Simulation summary

We ran DD-RSH-CAM on F vacancy in AgSO3F (P21) (site 2a at 0.24 0.76 0.62) (remark: further charges may be stable) and found that its charge-state transition level (+/−) referenced to the VBM is 3.91 eV and its charge-state transition level (+/−) under the CBM is 3.46 eV.